First-principles data

When H2 adsorbed on methyl-functionalized amorphous SiO2 representing SiOCH (Si-CH3 density 2.8 nm⁻², OH density 1.4 nm⁻²) after the surface reaction O-H* + MoOCl4 → O-MoOCl3* + HCl (1.45 nm² slab cell, gas phase at 10 Pa) is calculated with transition-state theory on r2SCAN+rVV10 (remark: not checked against measurements; one patch of a glass that a learned potential made; the reference surface relaxed to a lower form; the slab may have a lower form), the log10(θ) at adsorption-desorption equilibrium for the intact molecule, 250 °C, reactions ignored is -7.4.
We ran transition-state theory on rev-vdW-DF2//r2SCAN+rVV10 on MoCl5 adsorbed on a full inhibitor layer of acetic acid (bound by AcOH + OH* → C2H3O2* + H2O; 5.4 per nm²), less one molecule per cell, on a-Al2O3 (7.2 OH/nm²) (1.11 nm² slab cell, gas phase at 10 Pa) (remark: not checked against measurements; one patch of a glass that a learned potential made; the reference layer relaxed to a lower form; the slab has a lower form; with estimated vibrations) and found that its log10(θ) at adsorption-desorption equilibrium for the intact molecule, 400 °C, reactions ignored is -8.4.
We ran transition-state theory on r2SCAN+rVV10 on (cyclopentadienyl)tris(dimethylamido)hafnium adsorbed on a full inhibitor layer of 3-hexyne (bound by hexyne → C6H9* + ½ H2; 2.7 per nm²) on clean (111) facet of Cu (1.48 nm² slab cell, gas phase at 10 Pa) (remark: not checked against measurements; the inhibitors move aside, over an unknown barrier; with estimated vibrations) and found that its log10(θ) at adsorption-desorption equilibrium for the intact molecule, 250 °C, reactions ignored is -7.9.
When H2O adsorbed on a full inhibitor layer of ethanol (bound by EtOH → C2H5O* + ½ H2; 5.7 per nm²) on bare Ru(0001) (1.57 nm² cell, gas at 10 Pa) is calculated with transition-state theory on r2SCAN+rVV10 (remark: this method missed its lab check on layers' densities and losses; includes a rearrangement of the surface), the log10(θ) at adsorption-desorption equilibrium for the intact molecule, 250 °C, reactions ignored is -6.9.
We ran transition-state theory on rev-vdW-DF2//r2SCAN+rVV10 on dichlorobis(cyclopentadienyl)hafnium adsorbed on a full inhibitor layer of acetylacetone (enol) (bound by Hacac + NH2* → C5H7O2* + NH3; 3.4 per nm²), less one molecule per cell, on a-Si3N4 surface bearing 4.3 NH2 groups and 4.3 NH groups per nm² (1.16 nm² slab cell, gas phase at 10 Pa) (remark: not checked against measurements; one patch of a glass that a learned potential made; the slab has a lower form; with estimated vibrations) and found that its log10(θ) at adsorption-desorption equilibrium for the intact molecule, 250 °C, reactions ignored is -5.9.
We ran transition-state theory on r2SCAN+rVV10 on trimethylindium adsorbed on a full inhibitor layer of butanethiol (bound by BuSH → C4H9S* + ½ H2; 5.9 per nm²), less one molecule per cell, on clean (110) facet of Mo (1.54 nm² slab cell, gas phase at 10 Pa) (remark: not checked against measurements; with estimated vibrations) and found that its log10(θ) at adsorption-desorption equilibrium for the intact molecule, 250 °C, reactions ignored is -9.3.
When (cyclopentadienyl)tris(dimethylamido)hafnium adsorbed on a full inhibitor layer of 2,2,6,6-tetramethyl-3,5-heptanedione (enol) (bound by Hthd → C11H19O2* + ½ H2; 1.3 per nm²), less one molecule per cell, on clean (110) facet of W (1.48 nm² slab cell, gas phase at 10 Pa) is calculated with transition-state theory on rev-vdW-DF2//r2SCAN+rVV10 (remark: not checked against measurements; with estimated vibrations), the log10(θ) at adsorption-desorption equilibrium for the intact molecule, 250 °C, reactions ignored is 0.0.
We ran transition-state theory on r2SCAN+rVV10 on tetrakis(dimethylamido)hafnium adsorbed on a full inhibitor layer of (dimethylamino)trimethylsilane (bound by SiMe3(NMe2) + H* → SiC3H9* + C2H7N; 2.5 per nm²), less one molecule per cell, on a-HfO2 (6.7 OH/nm²) (1.19 nm² slab cell, gas phase at 10 Pa) (remark: not checked against measurements; one patch of a glass that a learned potential made; with estimated vibrations) and found that its log10(θ) at adsorption-desorption equilibrium for the intact molecule, 250 °C, reactions ignored is -6.1.